Zr2Si3 (Fmmm, No. 69); r²SCAN; net magnetic moment 0.00 μB per atom
Ta3O6N (C2/m, No. 12); r²SCAN+rVV10; net magnetic moment 0.00 μB per atom
PbGa24Si7C8N24 (Cm, No. 8); r²SCANh; net magnetic moment 0.00 μB per atom
CdGaSbTe (Pmn2_1, No. 31); HSE06+D3; net magnetic moment 0.00 μB per atom
ZrRhCu2 (I4/mmm, No. 139); r²SCAN; net magnetic moment 0.00 μB per atom
CaFe2O4-type BaLa2O4; r²SCAN+rVV10; net magnetic moment 0.00 μB per atom
Gd7TmGa8O24 (Cm, No. 8); r²SCAN (remark: 4f moments left out; the magnetic order is undecided); net magnetic moment 0.17 μB per atom
Hf5Ge3 (P6_3/mcm, No. 193); r²SCAN+rVV10; net magnetic moment 0.00 μB per atom
Ba16Cu15AuO24 (Cm, No. 8); r²SCANh; net magnetic moment 0.00 μB per atom
ReRh2Pt (P4/mmm); r²SCAN; net magnetic moment 0.00 μB per atom
ErCu3Se3 (P-31m, No. 162); r²SCAN (remark: 4f moments left out); net magnetic moment 0.00 μB per atom
Mg2GeO4 (Fd-3m); r²SCAN+rVV10; net magnetic moment 0.00 μB per atom
ordered MgGe0.5Si0.5N2 (Pmn2_1, No. 31); r²SCANh; net magnetic moment 0.00 μB per atom
LiRh2As (Fm-3m, No. 225); r²SCAN; net magnetic moment 0.00 μB per atom
TiS3 (P2_1/m, No. 11); r²SCAN+rVV10; net magnetic moment 0.00 μB per atom
Mg5Au3 (I4/mcm, No. 140); r²SCAN; net magnetic moment 0.00 μB per atom